Computed values

crystal  space group  case  functional  relaxed interlayer spacing d_1,2 (layers numbered from the top) [Å]  relaxed interlayer spacing d_2,3 (layers numbered from the top) [Å]  relaxed interlayer spacing d_3,4 (layers numbered from the top) [Å]
TiSi2  Fddd  free-standing 0.62 nm thick (010) film, with a the shortest axis and c the longest, 9 atomic layers, both faces Si-terminated and cut 0.72 Å above the next Ti layer, with 4.9 F atoms/nm² adsorbed in an ordered layer on the top face  r2SCAN  0.433  1.033  0.398